Simulation summary

Calculations on V4Mo3Ru [Pmmm, orthorhombic] with r2SCAN meta-GGA yield an ε2^inter(3 eV) of 26 and an ε2^inter(5 eV) of 14.